Ir<sub>3</sub>Si<sub>5</sub>(010) (P2<sub>1</sub>/c, no. 14), terminated by half a plane of Ir<sub>2</sub>Si<sub>2</sub> over Si, 2 Ir, Si, Si, 2 Si, 2 Ir, Si, Si, Ir, 2 Si, 2 Si, Ir, Si, Si, 2 Ir, 2 Si, Si, Si, 2 Ir, Si, Ir<sub>2</sub>Si<sub>2</sub> and Si; r2SCAN; direction-averaged surface stress (tensile positive) 0.8 N/m
GaP<sub>1−x</sub>As<sub>x</sub> (x = 0.364) (F-43m, no. 216), randomly substituted solid solution; HSE06; calculated energy band gap 2.1 eV
AgPd<sub>2</sub>Y<sub>6</sub> (Immm, no. 71), Ag/Pd site exchange, charge: 0; r2SCAN; site-exchange energy for two neighboring atoms 0.40 eV
NaAlF4 (Cmcm), (010) surface, ending in Na over 2 F; r2SCAN; energy of filled surface states above the top of the valence band 0.20 eV; direction-averaged surface stress (tensile positive) 0.0 N/m
monoclinic hafnium oxide (P2<sub>1</sub>/c, no. 14), complex of interstitial N and Si substituting for Hf; HSE06; metastable trap level E<sub>t</sub> − E<sub>v</sub> (+5/+4) 0.73 eV; metastable trap depth E<sub>c</sub> − E<sub>t</sub> (+5/+4) 4.95 eV; metastable trap level E<sub>t</sub> − E<sub>v</sub> (+4/+3) 0.10 eV; metastable trap depth E<sub>c</sub> − E<sub>t</sub> (+4/+3) 5.59 eV; metastable trap level E<sub>t</sub> − E<sub>v</sub> (+1/0) 2.79 eV; metastable trap depth E<sub>c</sub> − E<sub>t</sub> (+1/0) 2.90 eV
tetragonal Cu<sub>3</sub>YBa<sub>2</sub>O<sub>6</sub>, neutral missing Cu atom, site 2h at 0.5 0.5 0.14, Cu-rich; r2SCAN; E<sub>f</sub> 1.4 eV
CdCuAgGeSe<sub>4</sub> (I-4, no. 82), missing Ge atom, in the growth that favours it most; r2SCAN+rVV10 with HSE06 band edges; formation energy (charge +2, Fermi level at VBM) 2.77 eV; formation energy (charge -3, Fermi level at VBM) 5.54 eV
Sn0.5Y0.5Te (Fm-3m), random alloy; r2SCAN+rVV10 (remark: The cell didn't keep the structure that is given, since its atoms moved up to 3.8 Å from their sites and it was strained by 8%, so its values are those of a distorted form); alloy mixing energy E<sub>mix</sub> -42.3 meV per atom; mixing enthalpy interaction parameter -0.338 eV per shared site; mass density 5.84 g/cc; relative volume of mixing ΔV<sub>mix</sub>/V<sub>Vegard</sub> 9.8 %
CaNiSiN (P4/nmm), (100) surface, ending in CaNiSiN over CaNiSiN; r2SCAN; WF 3.1 eV
MAX-phase GaV<sub>2</sub>C(10-11), terminated by C over Ga and, on the other side, terminated by Ga over V; r2SCAN; mean E<sub>surf</sub> 2.51 J m-2; average isotropic surface stress (positive = tensile) 1.4 N/m
AgNa<sub>3</sub>O<sub>2</sub> (Ibam, no. 72), missing Ag atom; r2SCAN with HSE06 band edges (remark: further charges may be stable); no. of unpaired e⁻ (charge 0) 1; no. of unpaired e⁻ (charge -1) 0.00
perovskite TiYO<sub>3</sub>; r2SCAN+U; formation energy per atom -3.6 eV atom⁻¹
chalcopyrite GaInAs<sub>2</sub>(001), terminated by half a plane of As over InGa, from the bulk band edges; r2SCAN+rVV10; ionization energy 5.1 eV
α-zinc thioaluminate, Si substituting for Al; r2SCAN with HSE06 band edges; zero-phonon line for hole capture in charge state 0 2.60 eV; relaxation energy for hole capture in charge state 0 0.38 eV; mean phonon energy of the q → q + 1 hole-capture transition with q = 0 40 meV; S (Huang–Rhys, lower bound) for h⁺ capture at q = 0 9.5; ΔE<sub>b</sub> (classical, nonradiative hole capture, q = 0) 3.22 eV; emission maximum assuming radiative hole capture by a center of charge 0 2.22 eV
zinc-blende BeSe (F-43m), interstitial Se; HSE06; trap level E<sub>t</sub> − E<sub>v</sub> (+2/+1) 0.32 eV; trap depth E<sub>c</sub> − E<sub>t</sub> (+2/+1) 3.18 eV; trap level E<sub>t</sub> − E<sub>v</sub> (+1/0) 0.54 eV; trap depth E<sub>c</sub> − E<sub>t</sub> (+1/0) 2.96 eV
AlN (aluminum nitride), interstitial Mo (Mo<sub>i</sub>) diffusion, +2 charge state, unpaired electrons: 2; RPA+ on HSE06's orbitals (remark: this method missed its lab check); activation energy for migration in the (0 0 1) plane 2.36 eV